First-principles data

According to PBE, Co2PtPd (Cmmm, no. 65) (-1% strain applied along the [001] axis) has a volume of 13 Å³/atom.
According to rVV10, a sheet of PbSiSe2Te has a formation energy of 0.0 eV/atom.
According to PBEsol, ordered Mg0.75Zn0.25O (C2/m, no. 12) (C2/m site ordering, fraction of unlike pairs = 46%) has a formation energy of -2.5 eV/atom.
At the LDA level, orthorhombic ZnSnN2 (Pna21) shows an energy relative to the Ima2 structure of -466.6 meV/atom.
According to PET-OMat-S (machine-learned potential), ZrSnS2Se2 (C2) (-3% uniaxial strain along [010]) has a volume of 34 Å³/atom.
According to PBE+D3(BJ), 2H-SiC (P63mc) (started as wurtzite) (remark: doubtful: it includes the strain energy of another functional's geometry) has an energy relative to the Pmma structure of -789.0 meV/atom.
According to PBE, CrNbF6 (I4/mmm, no. 139) (+4.5% equibiaxial strain in (001)) has a theoretical band gap of 0.0 eV.
At the PBEsol level, YSc2Al2N5 (R3m, no. 160) (-3% equibiaxial strain in (0001)) shows a volume of 10 Å³/atom.